First-principles data

| Crystal | Symmetry | System | Method | Result | experiment |
|---|---|---|---|---|---|
| Lu2PdNiGe2 | Pmmn | - | PBE | unit-cell edge length a 4.275 Å; cell length b 13.59 Å; lattice parameter c 7.388 Å | - |
| In<sub>4</sub>Ga<sub>4</sub>SSe<sub>7</sub> | P3m1 | - | r²SCAN+D3(BJ) | unit-cell edge length a 3.860 Å; lattice parameter c 32.99 Å; density 5.160 g/cm³; avg. NN distance r<sub>NN</sub> 2.530 Å | - |
| Zr<sub>2</sub>TaNb<sub>2</sub>N<sub>5</sub> | Imm2 | - | r2SCAN | unit-cell edge length a 3.162 Å; cell length b 4.454 Å; lattice parameter c 15.97 Å; density 9.145 g/cm³; avg. NN distance r<sub>NN</sub> 2.215 Å; d<sub>min</sub>(N–first shell) 2.174 Å | - |
| HfWVC3 | P-3m1 | at 10 GPa | PBE | unit-cell edge length a 3.075 Å; lattice parameter c 15.08 Å; density 12.09 g/cm³; avg. NN distance r<sub>NN</sub> 2.153 Å; d<sub>min</sub>(C–first shell) 2.093 Å; longest C bond length in the first coordination shell 2.253 Å | - |
| Zr<sub>2</sub>Te<sub>3</sub> | R-3 | under uniaxial strain of +0.5% in the [0001] direction | PBEsol | unit-cell edge length a 6.814 Å; lattice parameter c 20.23 Å; density 6.925 g/cm³; avg. NN distance r<sub>NN</sub> 2.869 Å; d<sub>min</sub>(Te–first shell) 2.854 Å; longest Te bond length in the first coordination shell 2.920 Å | - |
| Ta2W3 | Fmmm | - | PBEsol | unit-cell edge length a 3.180 Å; cell length b 4.558 Å; lattice parameter c 22.61 Å; density 18.51 g/cm³; avg. NN distance r<sub>NN</sub> 2.733 Å; d<sub>min</sub>(Ta–first shell) 2.774 Å | - |
| Pb4S2SeTe | C2/m | - | r2SCAN | unit-cell edge length a 14.45 Å; cell length b 4.359 Å; lattice parameter c 7.540 Å; density 7.803 g/cm³; avg. NN distance r<sub>NN</sub> 3.042 Å; conventional unit cell angle β 99.92 degrees | - |
| Rb<sub>5</sub>KCo<sub>2</sub>O<sub>5</sub> | Cm | - | PBE+U | unit-cell edge length a 7.232 Å; cell length b 11.91 Å; lattice parameter c 6.998 Å; conventional unit cell angle β 96.10 degrees | - |
| NaSbTe<sub>2</sub> | R-3m | - | PBEsol | unit-cell edge length a 4.357 Å; lattice parameter c 22.53 Å; density 5.378 g/cm³; avg. NN distance r<sub>NN</sub> 3.100 Å; d<sub>min</sub>(Sb–first shell) 3.059 Å; longest Sb bond length in the first coordination shell 3.059 Å | NaSbTe2 (cubic, Fm-3m): density 5.24 g/cm³ (X-ray density, metastable, quenched) |
| Li2BiAsF12 | P-1 | +1% uniaxial strain along [001] | PBE | unit-cell edge length a 5.283 Å; cell length b 5.487 Å; lattice parameter c 9.250 Å; density 3.904 g/cm³; avg. NN distance r<sub>NN</sub> 1.914 Å; d<sub>min</sub>(Li–first shell) 2.006 Å | - |
| TaWTe<sub>4</sub> | P-6m2 | - | rev-vdW-DF2 | unit-cell edge length a 3.604 Å; lattice parameter c 13.96 Å; density 9.251 g/cm³; avg. NN distance r<sub>NN</sub> 2.770 Å; d<sub>min</sub>(W–first shell) 2.749 Å; longest W bond length in the first coordination shell 2.749 Å | - |
| LiGe<sub>2</sub>C<sub>4</sub> | Amm2 | - | PBE | unit-cell edge length a 3.573 Å; cell length b 4.815 Å; lattice parameter c 10.32 Å; density 3.745 g/cm³; avg. NN distance r<sub>NN</sub> 1.718 Å | - |
| MgZn3O4 | Cm | +3% uniaxial strain along [001] | PBE | unit-cell edge length a 11.95 Å; cell length b 3.255 Å; lattice parameter c 5.849 Å; density 4.760 g/cm³; avg. NN distance r<sub>NN</sub> 2.000 Å; d<sub>min</sub>(Mg–first shell) 1.986 Å | - |
| PdPtGeSi | Pm | at a pressure of 10 GPa | PBEsol | unit-cell edge length a 5.584 Å; cell length b 3.507 Å; lattice parameter c 5.959 Å; density 11.45 g/cm³; avg. NN distance r<sub>NN</sub> 2.435 Å; d<sub>min</sub>(Ge–first shell) 2.455 Å | - |
| Mo<sub>4</sub>SSe<sub>7</sub> | P3m1 | (0001) in-plane biaxial strain of +1% | PBE+D3(BJ) | unit-cell edge length a 3.291 Å; lattice parameter c 25.16 Å; density 6.816 g/cm³; avg. NN distance r<sub>NN</sub> 2.512 Å; d<sub>min</sub>(Se–first shell) 2.528 Å; longest Se bond length in the first coordination shell 2.537 Å | - |
| Zr<sub>2</sub>Nb<sub>3</sub>CN<sub>4</sub> | Immm | (001) in-plane biaxial strain of -1% | PBE | unit-cell edge length a 3.158 Å; cell length b 4.435 Å; lattice parameter c 16.18 Å; density 7.753 g/cm³; avg. NN distance r<sub>NN</sub> 2.210 Å; d<sub>min</sub>(Zr–first shell) 2.218 Å | - |